Task: estimate the r2SCAN+rVV10 result for Ba2MgAsP (Cmc21).
Answer: 3p orbital population per P atom (occupied states) 5.0 and band center ε_3p − E_VBM of occupied P states -1.44 eV